Computed values

[WC] V2MoO6 [P-31m, No. 162] (remark: doubtful: it includes the strain energy of another functional's geometry): formation energy = -2.36 eV per atom
[MS0] ScRhSnAl4 [P4/mmm]: formation energy = -0.61 eV per atom
[mBEEF] ZrScTi2Ni8In4 [I4/mmm, No. 139] (remark: doubtful: it includes the strain energy of another functional's geometry): formation energy = -0.46 eV per atom
[DFT-PBEsol] Ba5BiPO2 [Cm, No. 8]: formation energy = -1.63 eV per atom
[DFT-r2SCAN] In3GaP3Bi [Cm, No. 8]: formation energy = -0.22 eV per atom
[RPA@r2SCAN] ordered Na0.25Li0.75O [P1, No. 1], ordered variant in P1 (remark: doubtful: it includes the strain energy of another functional's geometry): formation energy = -1.47 eV per atom
[optPBE-vdW] V2Cr3Fe [R-3m, No. 166] (remark: doubtful: it includes the strain energy of another functional's geometry): formation energy = 0.05 eV per atom
[DFT-HSE06] AgInPb5 [P4/mmm, No. 123]: formation energy = 0.09 eV per atom